According to optB88-vdW//rev-vdW-DF2, Hacac on Mo(321) (Hacac: acetylacetone (enol)) (remark: the same calculation in rev-vdW-DF2 missed its lab check on binding energies) has a ΔG of adsorption at 200 °C and a pressure of 10 Pa, harmonic adsorbate model of -1.47 eV, a ΔG of adsorption at 300 °C and a pressure of 10 Pa, harmonic adsorbate model of -1.18 eV and a ΔG of adsorption at 400 °C and a pressure of 10 Pa, harmonic adsorbate model of -0.89 eV.